G0W0@ωB97X-D3(BJ)//ωB97X-D3(BJ) gives gaseous Si(OtBu)3 (name: tris(tert-butoxo)silicon) (remark: not checked against measurements) a binding energy of occupied level 13 (counted from the highest, with levels of like energy grouped) of 14.2 eV, a binding energy of occupied level 14 (counted from the highest, with levels of like energy grouped) of 14.6 eV, a binding energy of occupied level 15 (counted from the highest, with levels of like energy grouped) of 15.4 eV, a binding energy of occupied level 16 (counted from the highest, with levels of like energy grouped) of 15.5 eV, a binding energy of occupied level 17 (counted from the highest, with levels of like energy grouped) of 16.1 eV and a binding energy of occupied level 18 (counted from the highest, with levels of like energy grouped) of 16.6 eV.
rev-vdW-DF2 predicts that subsurface interstitial Si under the Nb(110) surface (1.6 Si atoms/nm², most stable site 2.15 to 4.3 Å deep) (remark: metastable, as a structure with a displaced host atom lies lower) has a largest displacement of a host atom of 0.73 Å and a strain energy of the host lattice of 3.16 eV.
r²SCAN+rVV10 gives the reaction Al-O-H* + ZrCl4 → Al-O-ZrCl3* + HCl (next cycle's ligand exchange; following O-H* + AlMe3 → O-AlMe2* + CH4 and then O-AlMe2* + H2O → O-AlMe(OH)* + CH4 and then O-AlMe(OH)* + H2O → O-Al(OH)2* + CH4; the grafted Al is bonded to one O and one OH of the surface) on (101) face of α-cristobalite (SiO2) bearing 4.9 single silanols (≡Si–OH) per square nanometre (simulation cell of area 1.63 nm²) (remark: the starting surface has a lower form; so low a frequency is only rough) a lower bound on the transition state's imaginary frequency of 193 cm-1.
r²SCAN on HSE06 geometries gives silicon replacing aluminum in theta-aluminum oxide (charge 0, spin 1/2, on the Al site with 4 O at a mean 1.77 Å, about C1 symmetry, nucleus: O with 3 Al at 1.77 to 1.85 Å, 3.22 Å from the atom with the most spin) (remark: this charge is never the stable one) a quadrupole coupling eQVzz/h of ¹⁷O of 2.73 MHz and a net spin on the atom (in its Voronoi cell) of 0.036 electrons.
HSE predicts that an O vacancy near the interface of SiO2 on the polar faces of 4H-SiC (model 3) (3.2 Å into the amorphous SiO2 from interface 1, the Si face, (0001), of 4H-SiC against SiO2, at a site bonded to 2 Si, Fermi level at the VBM of 4H-SiC, against O2 molecules) (remark: one site in one model; not checked against measurements) has a formation energy (charge +2) of 5.64 eV, a formation energy (charge +1) of 6.39 eV, a formation energy (charge 0) of 5.64 eV, a formation energy (charge -1) of 11.31 eV and a formation energy (charge -2) of 14.88 eV.
r²SCAN gives silver replacing zinc neighboring tin replacing zinc in wurtzite zinc(II) oxide (space group P63mc) (q = +1) a Bader charge of O (one atom 1.5 Å from the defect's centre) of -1.26 e, a Bader charge of O (one atom 1.6 Å from the defect's centre) of -1.26 e, a Bader charge of Zn (one atom 2.8 Å from the defect's centre) of 1.27 e, a Bader charge of O (mean over 2 atoms 2.9 Å from the defect's centre) of -1.28 e, a Bader charge of Zn (one atom 2.9 Å from the defect's centre) of 1.27 e and a Bader charge of O (mean over 2 atoms 3.3 Å from the defect's centre) of -1.23 e.
r²SCAN+rVV10 gives a metal-ferroelectric-metal stack of (111)-oriented Pca2_1 Hf0.5Zr0.5O2 and Pt(111) electrodes at zero bias (6 cation planes thick, ordered alloy, fcc Pt strained to fit the film, abrupt single-domain model, polarization counted from cubic fluorite, polarized from bottom to top, with one O vacancy just under cation plane 2 from the bottom (by its place in the cubic fluorite), on a site that is fourfold in the bulk, one per 45 Å², neutral cell) (remark: not checked against measurements; an electrode reconstructed; includes a local reversal of the film's polarization) a vacancy formation energy (relative to O2 at 0 K, uncorrected) of 3.92 eV.
DD-PBE0 on HSE06 geometries gives tantalum replacing zirconium neighboring the hydrogen interstitial in monoclinic zirconium dioxide (charge +1, spin 1/2, about C1 symmetry, nucleus: Zr with 7 O at 2.05 to 2.25 Å, 3.4 Å from the atom with the most spin) (remark: this charge is never the stable one) a net spin on the atom (in its Voronoi cell) of 0.017 electrons.
B3LYP-D4/C-PCM gives the second intermediate in the aqueous oxidation of the Si-Ge bond of SiF3-Ge(SiH3)3 (a cluster model of SiGe) by peracetic acid (3 further explicit waters, etchant at 1 mol/L, multistep oxidation; at this point: adduct) a Si-Ge distance (bond to the leaving group) of 2.429 Å.
r²SCAN+rVV10//rev-vdW-DF2 gives PF3-precovered Mo(110) (3.6 PF3 per nm²) with adsorbed CH3CHI (A = 1.12 nm²) (remark: the same calculation in rev-vdW-DF2 missed its lab check on clean surfaces) a formation energy (against CH4(g), HI(g) and H2(g)) of 1.92 eV.
RPBE//rev-vdW-DF2 gives the reaction HfNF3* → HfNF2* + F* on Hf/N-terminated HfN(100) (remark: this method puts whole depositions too far uphill) a reaction energy (each species adsorbed separately) of 0.46 eV.
r²SCAN+rVV10 gives the reaction Mg-O + HF → Mg-F + H-O of one molecule with one Mg-O bond in amorphous phase of CaMgSi2O6 (lowest located in a site search for this bond type) (remark: this method missed its lab check on reaction energies; a learned potential made the glass; the search is unsure in glasses with a metal; the attacked bond doesn't fully break) a reaction energy (from the free gas and the empty glass, negative if favourable) of -1.90 eV.
HSE06 on r²SCAN geometries gives an O atom (bonded to 2 In and 2 Ga; 3.93 Å from the defect) at interstitial H (charge -1; as a hydroxyl; nearest metals In at 2.5 Å, Ga at 2.7 Å, In at 2.8 Å, In at 2.8 Å and Ga at 2.9 Å) in amorphous In-Ga oxide (In:Ga = 2:1) (remark: such values missed their lab check; a learned potential made the glass; it may ionize in a larger cell; metals trap two of the electrons, and in HSE06 such forms are almost never as stable as charge +1; includes a lasting rearrangement of the glass) a quadrupole coupling C_Q of ¹⁷O of -2.26 MHz.
r²SCAN+rVV10 on r²SCAN geometries predicts that the recoil ejection of Mo from the surface of monolayer of MoS2, then modified (S replaced by O: 8.6 per nm²) (kick along the outward normal to the Mo atom, which has 3 Mo-S and 3 Mo-O bonds to the surface and lies 1.63 Å below the highest atom, 1.40 nm² cell at 0 K) (remark: not checked against measurements) has a frozen-atom removal energy (to take neutral Mo far away with every atom frozen) of 13.77 eV.
r²SCAN-D4/SMD//B3LYP-D4 with no outer waters predicts that the complex-formation equilibrium Co(C3H2O4)(H2O)4⁺ + C3H2O4²⁻ = Co(C3H2O4)2(H2O)2⁻ + 2 H2O in aqueous medium (ligand, in any protonation state: malonate) (remark: the same calculation in ωB97M-V/SMD missed its lab check; the method's mean absolute error on like measurements is 10.1 log units) has a log10 of the binding constant at 25 °C of 22.9.
r²SCAN predicts that potassium replacing zirconium in orthorhombic PZO (remark: this charge state isn't settled) has a Bader charge of the K atom (defect charge +3) of 0.82 e, a Bader charge of the K atom (defect charge +1) of 0.81 e and a Bader charge of the K atom (defect charge -3) of 0.79 e.
r²SCAN gives substitutional gallium (Ga_Al) near the interface in an amorphous Al2O3-on-InGaZn4O7 stack, both layers amorphous (at a depth of 1.0 Å in amorphous Al2O3 from interface 2, 5-fold coordinated by O) (remark: one site in one model; shallow levels aren't counted) a stable charge across the gap of amorphous InGaZn4O7 of 0.00 e.
DD-PBE0 on HSE06 geometries gives hafnium replacing indium neighboring an indium monovacancy in bixbyite indium(III) oxide (space group Ia-3) (charge -1, spin 1/2, on the In site with 6 O at a mean 2.18 Å and the In site with 6 O at a mean 2.19 Å, about C1 symmetry, nucleus: In with 6 O at 2.14 to 2.20 Å, 4.5 Å from the atom with the most spin) (remark: this charge is never the stable one) a quadrupole coupling eQVzz/h of ¹¹⁵In of 149 MHz and a net spin on the atom (in its Voronoi cell) of 0.000 electrons.
r²SCAN ΔSCF on r²SCAN+rVV10 geometries predicts that a C atom (in C3H9Si; bonded to 3 H and Si; one of 3 alike) of the adsorbed product of the step Ge-H* + SiMe3(NMe2) → Ge-SiMe3* + HNMe2 on (111) face of germanium whose topmost atoms each carry a single hydrogen atom (at a coverage of 0.80/nm²) (remark: not checked against measurements; the product may have lower forms) has a core-level C 1s binding-energy shift (relative to C bonded to 3 H and Si in gaseous SiMe3(NMe2)) of -0.94 eV, an initial-state part of the C 1s shift (relative to C bonded to 3 H and Si in gaseous SiMe3(NMe2)) of 0.65 eV and a final-state (screening) part of the C 1s shift (relative to C bonded to 3 H and Si in gaseous SiMe3(NMe2)) of -1.59 eV.
r²SCAN+rVV10//rev-vdW-DF2 predicts that SiH3SiH2SiH2 adsorbed on Ni/Si-terminated NiSi(010) (axes b < a < c) (remark: the same calculation in rev-vdW-DF2 missed its lab check; an adsorbate has partly split) has a formation energy (against SiH4(g) and H2(g)) of -2.33 eV.
harmonic transition-state theory on r²SCAN+rVV10//rev-vdW-DF2 predicts that CH3CH2I* dissociation to C2H5* + I* on F/Ir(111) with 11.6 F atoms/nm² (A = 1.03 nm²) (remark: the same calculation in rev-vdW-DF2 missed its lab check on clean surfaces' barriers) has a log10 of the forward rate constant in s⁻¹ (200 °C) of 9.3, a log10 of the forward rate constant in s⁻¹ (300 °C) of 10.0, a log10 of the forward rate constant in s⁻¹ (400 °C) of 10.5 and a log10 of the backward rate constant in s⁻¹ (300 °C, per site at unit coverages) of -1.6.
r²SCAN predicts that Ca on Ga's site next to interstitial F in wurtzite GaN (space group P63mc) (charge -1, C1 symmetry, local vibrational mode: the 6th highest of 9, in a phonon gap) has a share of the mode's kinetic energy (on an N 2.27 Å from the defect's F) of 0.62, a share of the mode's kinetic energy (on the defect's F) of 0.16, a share of the mode's kinetic energy (on a Ca 2.18 Å from the defect's F) of 0.06 and a share of the mode's kinetic energy (on an N 2.36 Å from the defect's F) of 0.03.
r²SCAN molecular dynamics predicts that the recoil ejection of HfF from the surface of fluorinated monoclinic HfO2(-111), with 18.3 F per nm² (kick along the outward normal to the group HfF as a whole, which has 4 Hf-O and 4 Hf-F bonds to the surface and whose Hf lies 2.02 Å below the highest atom, 1.31 nm² cell at 0 K, one trajectory after a recoil of 12.42 eV, the departing fragment being the kicked atoms with any ligands that hung on them, less any that have broken away) (remark: may be off, as the trajectory didn't conserve energy well) has a force pulling the departing fragment back (at 15.71 fs) of 3.22 eV/Å, a force pulling the departing fragment back (at 32.27 fs) of 2.42 eV/Å, a force pulling the departing fragment back (at 47.99 fs) of 2.44 eV/Å, a force pulling the departing fragment back (at 67.23 fs) of 3.09 eV/Å, a force pulling the departing fragment back (at 85.19 fs) of 4.52 eV/Å and a force pulling the departing fragment back (at 109.19 fs) of 2.06 eV/Å.
r²SCAN+rVV10//rev-vdW-DF2 gives SiHI2* on NbSi2(10-12) (Si-terminated) with 5.2 I per nm² pre-adsorbed (A = 1.53 nm²) (remark: the same calculation in rev-vdW-DF2 missed its lab check on clean surfaces; the surface itself rearranges) a formation energy (against HI(g), SiH4(g) and H2(g)) of -2.00 eV.
GGA-PBEsol predicts that cobalt monosilicide (space group P213) (B20 structure, relaxed tension in the [111] direction) has a true tensile stress (at 15% tensile strain) of 29.1 GPa, a true tensile stress (at 17.5% tensile strain) of 30.9 GPa, a true tensile stress (at 20% tensile strain) of 32.0 GPa, a true tensile stress (at 22.5% tensile strain) of 32.7 GPa, a true tensile stress (at 25% tensile strain) of 32.8 GPa and a true tensile stress (at 27.5% tensile strain) of 32.8 GPa.
LC-ωPBE-D3(BJ)/SMD//B3LYP-D4 gives the GeF3-NH2 + HF reaction in water (Ge–N cleavage, cluster model of an oxidized Ge nitride surface) (plus 3 explicit H2O, etchant conc. 1 M, proceeding associatively) (remark: this method missed its lab check; no saddle was found, so a constrained structure stands in for it) a Gibbs energy of the first transition state relative to the separated reactants (Ge-F forms and 2 H transfers, 25 °C) of 31.6 kJ/mol.
HISS predicts that the F_O defect in melt-quenched amorphous InGaZnO4 (quench rate: 270 K/ps) (remark: a learned potential made the glass; not checked against measurements; some of its traps are shallow in r2SCAN, and may ionise in a larger cell) has a standard deviation over sites of the transition level (+1/-1) of 0.33 eV.
transition-state theory on r²SCAN+rVV10 with PBEsol's prefactor gives a single Cu adatom on the Ta(110) surface whose outermost layer is one-quarter Mn (remark: not checked against measurements; the clean slab's structure differs between functionals; the added element's arrangement is assumed; the prefactor is assumed, and may be tenfold off) a rate per path of exchange with a surface atom (25 °C) of 5.4e-11 s⁻¹, a rate per path of exchange with a surface atom (100 °C) of 1.9e-06 s⁻¹, a rate per path of exchange with a surface atom (250 °C) of 0.29 s⁻¹ and a rate per path of exchange with a surface atom (400 °C) of 220 s⁻¹.
r²SCAN-D4//ωB97X-D3(BJ) predicts that the gas-phase ligand exchange PtF6 + SiH2Cl2 → PtClF5 + SiH2ClF (remark: not checked against measurements; a lower saddle may exist; strong spin-orbit coupling is left out) has a transition-state enthalpy at 298 K (relative to the separated reactants, triplet path, step 1 of 2) of -10.0 kJ/mol.
binary-encounter-Bethe (BEB) theory on G0W0 levels//ωB97X-D3(BJ) gives gaseous As(tBu) (name: (tert-butyl)arsenic) (remark: not checked against measurements) an electron-impact ionization rate coefficient (Maxwellian electrons, kT = 2 eV) of 6.9e-16 m³/s, an electron-impact ionization rate coefficient (Maxwellian electrons, kT = 3 eV) of 4.6e-15 m³/s, an electron-impact ionization rate coefficient (Maxwellian electrons, kT = 5 eV) of 2.6e-14 m³/s and an electron-impact ionization rate coefficient (Maxwellian electrons, kT = 10 eV) of 1.2e-13 m³/s.
r²SCAN predicts that a Zn atom (bonded to 4 O; 3.04 Å from the defect) at an O vacancy with one H 2.4 Å away (charge -1; as H on metal; the missing O was bonded to 3 Ga; the metals nearest to the vacant site are Ga at 1.4 Å, Zn at 2.0 Å, Ga at 2.3 Å, Zn at 3.0 Å and Ga at 3.2 Å) in a-InGaZnO (In:Ga:Zn = 1:2:1) (remark: such values missed their lab check; a learned potential made the glass; metals trap two of the electrons, and in HSE06 such forms are almost never as stable as charge +1) has a quadrupole coupling C_Q of ⁶⁷Zn of -19.8 MHz and a field-gradient asymmetry η of 0.38.
LAK on r²SCAN geometries predicts that a Ga atom (bonded to 5 O; 3.76 Å from the defect) at interstitial H (charge -1; as H on metal; nearest metals Ga at 1.6 Å, Ga at 2.1 Å, In at 2.9 Å, Ga at 3.0 Å and Ga at 3.0 Å) in a-InGaO (In:Ga = 1:5) (remark: such values missed their lab check; a learned potential made the glass; usually not the lowest form at this charge) has a quadrupole coupling C_Q of ⁷¹Ga of 21.0 MHz.